Computed values

In the lab, FeO4P (heterosite, Pnma) shows a refractive index of 1.86 (at 589 nm, least principal value, natural mineral, may contain Mn). monoclinic FeO4P (P2_1/c) was studied in r²SCAN+U and HSE06, where its electronic contribution to the dielectric constant equals 3.08, its ionic contribution to the dielectric constant equals 4.65, its index of refraction (n) equals 1.75, its birefringence Δn equals 0.034, its sub-bandgap reflectance equals 0.075 and its electronic dipole polarizability equals 8.13 Å³ per formula unit.